Calculated properties

compound; space group; system; functional; remark; result
Hf in place of Al at the 180° domain wall on (21-30) in wurtzite AlN; -; an IDB* with a kink every 2½ cells, whose step moves those kinks, at -2% biaxial strain across the polar axis, charge +1, one defect per 81 Å² of wall; LDA on r2SCAN+rVV10 geometries; "not checked against measurements; uncorrected for its images' field, which can attract the wall"; "binding energy to the wall (positive if they attract) 0.022 eV; size of its energy difference between the two domains 0.000 eV"
adlayer of chd on Rh(211); -; 1.78 nm² cell, chd: 1,3-cyclohexadiene; rev-vdW-DF2; "not checked against measurements; lies above a mixture of thinner and denser layers in rev-vdW-DF2"; mean adsorption energy per adsorbate (negative if bound) (2.8 per nm²) -2.22 eV
gaseous BHI2; -; 10 Pa in 100 Pa N2; unimolecular rate theory on CCSD(T)//PBE0-D3(BJ); the same calculation in ωB97M-V missed its lab check on main-group rates; "log10 of the total one-step unimolecular decomposition rate in s⁻¹ (100 °C) -32.5; log10 of the total one-step unimolecular decomposition rate in s⁻¹ (200 °C) -23.2; log10 of the total one-step unimolecular decomposition rate in s⁻¹ (300 °C) -17.2; log10 of the total one-step unimolecular decomposition rate in s⁻¹ (400 °C) -13.0"
aq. reaction producing SiH3(NH2) + SiCl(OH)(NH2)2 from HCl + Si(OH)(NH2)2(NHSiH3); -; 1 M in pure H2O, no dissociation, no explicit solvent waters; r2SCAN-D4/SMD//B3LYP-D4; checked against only a few measurements; Gibbs energy of reaction at 25 °C -43.0 kJ/mol
SiH adsorbed on Ni-terminated δ-Ni2Si(100) (axes b < a < c); -; -; RPBE//rev-vdW-DF2; the same calculation in rev-vdW-DF2 missed its lab check; formation energy (against SiH4(g) and H2(g)) -0.64 eV
BP; F-43m; Shockley partial of 90° character, Burgers vector 1/6⟨112⟩, line along ⟨110⟩, glide plane (111), core structure: glide set, with the single-period reconstruction, dipole array with cores 16 Å apart; r2SCAN; "not checked against measurements; the cell has little or no gap, so it may not be converged"; "shortest B-P bond (at the P core) 1.91 Å; longest B-P bond (at the P core) 2.11 Å; P-P bond length (at the P core) 2.55 Å"
bimolecular gas-phase exchange SiH(CH3)3 + Si2H6 → SiH2(CH3)2 + CH3SiH2SiH3; -; -; CCSD(T)//ωB97X-D3(BJ); not checked against measurements; reaction enthalpy at 298 K 6.1 kJ/mol
H2 adsorbed on Mo(110) already carrying 4.5 N(CH3)2 adsorbates per square nanometre; -; supercell area of 1.12 nm²; optB88-vdW//rev-vdW-DF2; "the same calculation in rev-vdW-DF2 missed its lab check on clean surfaces; it may split as it lands; it binds differently on the clean surface"; change in adsorption energy from the clean surface (positive if weaker) 0.27 eV